Calculated properties

At the HSE06 on r²SCAN geometries level, R3m-phase InGaZnO4 doped on the In site at Y/(Y + In) = 11.1 at.% (1.4×10²¹ Y atoms/cm³) (crystal with separate Ga and Zn layers, neutral dopants in a periodic supercell, undoped r2SCAN lattice parameters, without SOC) (remark: not checked against measurements) shows a free carriers per dopant in the host bands of 0.00, a calculated band gap of the pristine host of 2.995 eV and a calculated gap between occupied and unoccupied bands of the doped supercell at the sampled k-points of 3.142 eV.